Calculated properties

* tetragonal TeMoO₆ (#123), at a pressure of 4.5 GPa: HSE computed bandgap 1.9 eV
* trigonal AlTlNP (#156): rev-vdW-DF2 ΔHf -0.2 eV/atom
* Ta2W (Fmmm), +0.75% uniaxial strain along [100]: GGA-PBEsol volume 17 Å³ per atom
* trigonal cadmium sulphide (#156): LDA hole effective mass (harmonic mean over directions) 0.231 mₑ [lab value: CdS (wurtzite, P63mc): hole mass 0.8 m_e]
* tetragonal BaCo₂As₂ (#139), ε_biax = +3% in the (001) plane: GGA-PBE net magnetization 0.2 Bohr magnetons per atom
* PbRuO3 (Pm-3m): GGA-PBEsol ΔHf -1.0 eV/atom
* orthorhombic SnSi₁₁ (#25): r²SCAN volume 21 Å³ per atom
* Fe2InP (P21), -0.8% biaxial strain in the (100) plane: GGA-PBEsol unit-cell parameter a 4.577 Å, b-axis length 4.664 Å, unit cell dimension c 5.052 Å, ρ_calc 7.955 g/cc, average nearest-neighbour interatomic distance 2.271 Å, shortest center-to-vertex distance in the Fe coordination polyhedron 2.157 Å
* tetragonal Ba₂HfPbO₆ (#123), uniaxially strained by -1.2% along [001]: GGA-PBE computed smallest direct gap 0.690 eV
* BeZnS2 (P3m1), +1.5% biaxial strain in the (0001) plane: HSE06@PBE computed smallest direct gap 4.263 eV
* rhombohedral ordered Hg₀.₅Zn₀.₅Se₀.₅Te₀.₅ (#160), uniaxially strained by -1% along [0001]: GGA-PBE softest optical mode frequency at q = 0 (negative if unstable) 30.24 1/cm
* rhombohedral BaZrS₂ (#166), uniaxially strained by +0.75% along [11̄00]: GGA-PBE density of states within about 0.2 eV of the Fermi energy 0.514 states/eV per atom, mean Fermi velocity ⟨vF⟩ 3.831 10⁵ m/s, E_strain 0.215 meV/atom, uniaxial stress (tension positive) 0.477 GPa
* hexagonal TaWS₂Se₂ (#187): PET-OMat-S (machine-learned potential) (remark: doubtful: it includes the strain energy of another functional's geometry) ΔHf -0.7 eV/atom
* AuCu2I3 (P3m1), -2.4% uniaxial strain along [11-20]: PBE+D3(BJ) (remark: doubtful: the differences between the cells may be largely numerical noise or rounding) hole effective mass (harmonic mean over directions) 0.361 mₑ
* cubic MgGeFe₄O₈ (#216), FM state: GGA-PBEsol unit-cell parameter a 8.398 Å, ρ_calc 5.027 g/cc, average nearest-neighbour interatomic distance 1.910 Å
* spinel ZnCr2S4 (Fd-3m): HSEsol computed bandgap 1.6 eV
* orthorhombic LaAu (#63): PET-OMat-S (machine-learned potential) (remark: without LO-TO splitting) ω_max(Γ) 112 1/cm
* trigonal Ga₃P₂As (#156): HSE06@PBE computed smallest direct gap 2.067 eV
* tetragonal potassium hexachlorostannate, uniaxially strained by +3% along [001]: LDA (remark: doubtful) hole effective mass (harmonic mean over directions) 2.372 mₑ
* orthorhombic CdHgZnSe₃ (#44): MACE-MPA-0 (machine-learned potential) K0 45 GPa
* monoclinic ordered CoGe₀.₅Si₀.₅ (#4), shear strain of +2.25% between the [010] and [001] directions: MACE-MPA-0 (machine-learned potential) E_strain 2.019 meV/atom, stress in shear 2.487 GPa
* Hf3TiO8 (Immm), +2.25% biaxial strain in the (001) plane, other dimensions held: GGA-PBE (remark: doubtful) average electron effective mass 1.55 mₑ
* VSe2, sheet: r²SCAN (remark: doubtful) density of states within about 0.2 eV of the Fermi energy 0.435 states/eV per atom, spin polarization near the Fermi level 82.12 %, largest local magnetic moment (spin contribution) 1.257 μ_B
* trigonal Nb₅MoC₃N₃ (#156), ε_biax = +1.5% in the (0001) plane: MS2 density of states within about 0.4 eV of the Fermi energy 0.456 states/eV per atom